| compound | space group | case | functional | result |
|---|---|---|---|---|
| Zn2SiO4 | I-42d | - | r²SCAN+rVV10 | total magnetic moment per atom 0.00 μ_B/atom |
| WSeS | P-3m1 | - | r²SCAN+rVV10 | bulk modulus K 56 GPa |
| L12 Fe3Ni | Pm-3m, #221 | (100) slab | r2SCAN meta-GGA | surface energy σ 2.42 J m-2 |
| LiBa3Ti5Ta3O21 | Cmc21 | - | r2SCAN meta-GGA | total magnetic moment per atom 0.00 μ_B/atom |
| Zn2Sn2SbP3 | P222_1, #17 | (001) slab | r2SCAN meta-GGA | surface energy σ 0.61 J m-2 |
| W3P | I-42m | - | r2SCAN meta-GGA | cell volume per atom 14.5 A^3/atom |
| Nb5AlSn2 | I4/mcm, #140 | (211) slab | r2SCAN meta-GGA | surface energy σ 2.06 J m-2 |
| barium hexaselenohypodiphosphate (Ba2P2Se6) | P2_1/c, #14 | - | HSE06 hybrid DFT | N_v*K* for holes (HSE06) 2.5; minimum effective mass of holes over all directions at the HSE06 level 1.10 m_e; HSE06 hole effective mass along the heaviest direction 3.92 m_e; min[E_VB1(k) − E_VB2(k)] for the top two valence bands near the VBM (HSE06) 0.05 eV; assured p-type complexity factor at the HSE06 level 1.0; assured m*_DOS,h (HSE06) 1.87 m_e |